DFT results

compound & symmetry & system & theory & remark & static dielectric constant \\
\hline
AsP3 & R3 & - & r²SCAN & - & 14.3 \\
Br3Cs2IRb2 & Cm, No. 8 & - & r²SCAN & - & 5.1 \\
PbTi2SnO6 & R3m & - & r²SCAN & - & 97.9 \\
LiNaS2Zn & P3m1, No. 156 & - & r²SCAN & - & 8.9 \\
BInLi2S4 & I-4, No. 82 & - & GGA-PBEsol & - & 8.4 \\
MgCdZn2Te4 & P3m1 & - & GGA-PBEsol & doubtful & 10.5 \\
BaO4Pb3 & I4mm, No. 107 & +0.75% axial strain in the [100] direction & r²SCAN & - & 16.8 \\
Br6MgSn & R-3, No. 148 & ε_biax = -3% in the (0001) plane & GGA-PBEsol & doubtful & 11.7 \\
LuNaPo2 & R-3m, No. 166 & +2.4% axial strain along [11-20] at fixed cross-section & r²SCAN & - & 16.2 \\
Ca6HfS6Se2 & Fm-3m, No. 225 & - & GGA-PBEsol & - & 12.7 \\
AlNaSe3SnTe & P1, No. 1 & at 6 gigapascals & r²SCAN & - & 10.0 \\
FLaO3Se & P-1, No. 2 & -4.5% axial strain along [001] at fixed cross-section & GGA-PBEsol & - & 9.1 \\